First-principles data

According to DFT-PBEsol, a neutral vacant O site (Va_O) (site 4 of 8) in HfZr2GeO8 (Pm) (24 atoms per supercell) has an average outward breathing displacement of the defect's nearest neighbours of 0.117 angstrom and a displacement d_max of the most displaced host atom of 0.854 angstrom.